Calculated properties

formula, symmetry, system, theory, remark, result
MgxZn1−xSe (x = 0.25), P63mc, random alloy, HSE06 hybrid DFT, -, calculated E_g (with SOC) 2.63 eV; calculated band-gap bowing 0.33 eV
ordered Ga0.75Al0.25N, P-43m, "N vacancy defect (Vac_{N}), under the most favorable growth conditions for the defect", r²SCAN with HSE06 band edges, -, formation energy E_f of the defect with charge +3 for a Fermi level at the top of the valence band -0.83 eV; formation energy E_f of the defect with charge +2 for a Fermi level at the top of the valence band -0.41 eV; formation energy E_f of the defect with charge +1 for a Fermi level at the top of the valence band 0.13 eV; formation energy E_f of the defect with charge 0 for a Fermi level at the top of the valence band 3.33 eV; formation energy E_f of the defect with charge -1 for a Fermi level at the top of the valence band 6.88 eV; formation energy E_f of the defect with charge -2 for a Fermi level at the top of the valence band 11.31 eV
Co2SrAs2(101) surface, I4/mmm, "As-terminated, with Co beneath", r2SCAN meta-GGA, -, surface energy 0.94 J/m2
BaGe4O9, P321, "native Ge interstitial (Ge_{i}), under the most favorable growth conditions for the defect", r²SCAN with HSE06 band edges, further charges may be stable, formation energy E_f of the defect with charge +4 for a Fermi level at the top of the valence band -9.04 eV; formation energy E_f of the defect with charge +3 for a Fermi level at the top of the valence band -6.37 eV; formation energy E_f of the defect with charge +2 for a Fermi level at the top of the valence band -4.25 eV; formation energy E_f of the defect with charge +1 for a Fermi level at the top of the valence band 0.53 eV; formation energy E_f of the defect with charge 0 for a Fermi level at the top of the valence band 3.96 eV
ordered Sr0.8Ca0.2Te(112) surface, I4/mmm, "terminated by a half layer of CaTe, with SrTe beneath, from the bulk band edges", r²SCAN+rVV10, -, ionization potential 4.70 eV
GeNb2Te4, P21/c, "As on Te's site, site 4e at 0.06 0.01 0.38", r²SCAN+rVV10 with HSE06 band edges, -, acceptor level (0/−) above E_v 0.03 eV; acceptor level (0/−) below E_c 0.21 eV
Zr0.75Ti0.25O2, P21/c, random alloy, r2SCAN meta-GGA, -, average volume per atom 11.4 Å3/atom
zinc-blende InP, F-43m, B on P's site, r²SCAN+rVV10 with HSE06 band edges, further charges may be stable, ZPL energy for hole capture by the -2 charge state 0.77 eV; lattice relaxation energy for hole capture by the -2 charge state 0.14 eV; mean phonon energy ħω for hole capture at q = -2 29 meV; lower-bound estimate of the Huang–Rhys parameter S for hole trapping in charge state -2 4.9; classical NMP hole-capture barrier (initial charge state -2) 0.70 eV; peak emission energy E_em for hole capture at charge -2 (if radiative) 0.63 eV
orthorhombic-II HfO2, -, Al-for-Hf substitution (Al_{Hf}), r²SCAN with HSE06 band edges, -, transition level (+/−) above E_v 1.44 eV; transition level (+/−) below E_c 3.54 eV
In4CdAs4S, R3m, Cd vacancy defect (Vac_{Cd}), r²SCAN+rVV10 with HSE06 band edges, -, acceptor level (0/−) above E_v 0.04 eV; acceptor level (0/−) below E_c 0.44 eV; double acceptor level (−/2−) above E_v 0.15 eV; double acceptor level (−/2−) below E_c 0.32 eV
Bi2Se3, C2/m, "Zr-for-Bi substitution (Zr_{Bi}), 4i site at (0.23, 0, 0.7), under the growth conditions most favorable for the defect", r²SCAN+rVV10 with HSE06 band edges, -, formation energy E_f of the defect with charge +1 for a Fermi level at the top of the valence band 0.01 eV; formation energy E_f of the defect with charge 0 for a Fermi level at the top of the valence band 0.85 eV
PrSiP3(110) surface, Pna21, "terminated by a half layer of P, with SiP, Pr, Pr, P, SiP (out of SiP2) and P beneath", r2SCAN meta-GGA, -, change in distance of the outermost P atoms from the slab midplane on relaxation 0.31 angstrom
alpha-Mg3As2, -, "Zn-for-Mg substitution (Zn_{Mg}), under the most favorable growth conditions for the defect", r²SCAN with HSE06 band edges, -, formation energy E_f of the defect with charge +2 for a Fermi level at the top of the valence band 0.77 eV; formation energy E_f of the defect with charge 0 for a Fermi level at the top of the valence band 0.21 eV; formation energy E_f of the defect with charge -2 for a Fermi level at the top of the valence band 5.06 eV
Al9Ir2, P21/c, -, r2SCAN meta-GGA, -, nearest-neighbour bond length d(Ir–Al) 2.46 angstrom
RhSbP, P21/c, Sb vacancy defect (Vac_{Sb}), HSE06 hybrid DFT, -, acceptor level (0/−) above E_v 0.46 eV; acceptor level (0/−) below E_c 0.27 eV
LaCu4P3, P4/nmm, "neutral P vacancy, site 2c at 0.25 0.25 0.47, P-rich", r2SCAN meta-GGA, ends as Cu on P's site beside a vacancy of Cu, defect formation energy 1.72 eV